Computed values

Formula, Space group, Functional, Volume per atom [Å3/atom]
In₄N₃As, Pmm2, SevenNet-0 (machine-learned potential), 19
AlB2-type NbB₂, -, GGA-PBEsol, 9